Sc4AsSe3 [P-3m1] by r²SCAN => compression modulus 89 GPa
Y8CdMn7O24 [P-1] by r2SCAN+U => G-modulus 70 GPa, Young's modulus E 186 GPa
1H-CaAlSi [P-6m2] by r²SCAN => compression modulus 61 GPa
rhombohedral AlF3 by r²SCAN => calculated smallest direct gap 9.08 eV; vs measured: band gap = 11.0 eV (approximate value)
Sr4Hf3Si(BO3)8 [P-1] by G0W0@r2SCAN => calculated G0W0 band gap 8.34 eV
Mo3Au2N2 [P6_3/mmc] by r²SCAN => enthalpy of formation -0.20 eV/atom
LuAlTe3 [Pnma], point defect V_Te^{×} by HSE06+D3 => M_tot(with vacancy) − M_tot(pristine) 0.00 μ_B
Ti10O19 [P-1] by r²SCAN => cell volume per atom 10.5 Å³ per atom
LiCoMnO4 [P4_122] by r2SCANh => calculated smallest direct gap 2.92 eV, ρ 4.80 g/cm3, ΔE vs. competing phases -40 meV per atom
double perovskite Ca2AlTaO6, (010) face by r²SCAN => surface energy γ 1.56 J m⁻²
TiSiO2F4 [Cmme] by HSE => net magnetization 0.00 μB per atom
TaPd24Cu2Zn10Al11 [P-3m1] by r²SCAN => compression modulus 166 GPa
Mg2Hf2HgB7 [P-3m1] by r²SCAN => mean surface energy of the equilibrium morphology 1.17 J m⁻², relative area of the most exposed facet family in the Wulff construction 66 %, flatness of the Wulff polyhedron 4.17, Wulff shape elongation 1, nanoparticle formation energy (size 5 nm) -0.461 eV/atom
MgInGaS4 [P4_122] by r²SCAN => enthalpy of formation -1.03 eV/atom
Mo3Se3I [R-3] by r²SCAN (remark: the magnetic order is undecided) => highest magnetic moment on any atom 0.16 μ_B, saturation magnetic polarisation J_s 0.07 T, absolute value of the spin polarization at E_F 3 %, energy by which FM order is favored over the best competing order 0.0 meV per magnetic atom
PaCoSi [Pnma] by r²SCAN => charge-current spin polarization P_j (majority spin positive) 0.00 %, smallest unscreened plasma frequency for any polarisation direction 0.50 eV, largest principal plasma frequency 0.73 eV, resistivity × mean free path (ρλ) 231.6 10⁻¹⁶ Ω m², ρλ along the best axis 175.5 10⁻¹⁶ Ω m², highest ρλ among the transport axes 311.0 10⁻¹⁶ Ω m²